Calculated properties

Formula; Space group; System; measured; Method; Remark; Result
tetragonal AgLaOSe; P4/nmm; ε_[001] = +1%, uniaxial; -; DFT-HSE06; without LO-TO splitting; highest optical phonon frequency at Γ 442 cm⁻¹
trigonal Ge2O6Ti; P-31m; -; -; WC; without LO-TO splitting; highest optical phonon frequency at Γ 737 cm⁻¹
cubic intermetallic V3Ru; Pm-3n; -; -; DFT (LDA); doubtful: the average over energy may be far from the value at the Fermi level itself, and can even change the other way; density of electronic states g(E) within roughly 0.2 eV on either side of the Fermi level 0.815 states/eV per atom
Tl3PO4; P63; -; -; DFT-HSE06; -; calculated Eg 3.43 eV
tetragonal intermetallic CoNiSn4; P4/mmm; -; -; DFT-HSE06; -; volume 19.3 Å³ per atom
orthorhombic intermetallic TaMo5; Cmmm; -; -; DFT-HSE06; without LO-TO splitting; highest optical phonon frequency at Γ 292 cm⁻¹
InGaAl4P6; P3m1; -1% biaxial strain in the (0001) plane; -; DFT-r2SCAN; without LO-TO splitting; highest optical phonon frequency at Γ 484 cm⁻¹
orthorhombic silicon carbide; Imm2; +1.6% (100) biaxial strain; unstrained SiC (hexagonal, P63mc): band gap = 3.26 eV; evGW0@r2SCAN; -; calculated Eg 1.15 eV
hexagonal rhodium; P63/mmc; +2% (0001) biaxial strain; unstrained Rh (Fm-3m): resistivity = 4.35 μΩ cm (near 273 K (temperature printed as 237 K)); DFT-r2SCAN; -; intrinsic resistivity at 300 K 10.2 μΩ-cm
trigonal scandium indium nitride ScIn2N3; P-3m1; -; -; DFT-r2SCAN; -; "lowest q = 0 optical phonon frequency ν_opt (minus sign if imaginary) 110.0 cm⁻¹; Tr(κL)/3 at room temperature 12.11 W/mK; lattice contribution to the thermal conductivity normal to the c axis at room temperature 12.69 W/mK; κph ∥ c at room temperature 10.96 W/mK; directionally averaged lattice thermal conductivity at room temperature without isotope scattering 12.12 W/mK"
Al3BP3Sb; Pmm2; on the lattice of Al3BP3As; -; DFT (LDA); -; density of electronic states g(E) within roughly 0.4 eV on either side of the Fermi level 0.097 states/eV per atom
Ti3Ga; Pm-3m; -; -; DFT (LDA); doubtful; mean magnitude of the group velocity on the Fermi surface 2.177 10⁵ m/s